{"formula": "amorphous InGaZnO4", "case": "In atom (neighbours O at 1.99, 2.04, 2.06 and 2.14 Å; nearest metal Zn at 3.09 Å; 2.47 Å from the defect) at an O vacancy (charge +2; the missing O was bonded to 2 In and 1 Ga; nearest metals In at 2.3 Å, In at 2.5 Å, Ga at 3.0 Å, In at 3.2 Å and Ga at 3.4 Å)", "xc": "r2SCAN", "remark": "not checked against measurements; a learned potential made the glass; without the cell's charged background, about 0.2 eV higher per unit of positive charge; with the core hole its sign may differ", "initial-state contribution to the In 1s binding energy shift from the average over In atoms in the defect-free film [eV]": 0.67, "In 1s BE shift (initial state only, same atom, defective minus pristine) [eV]": 0.80}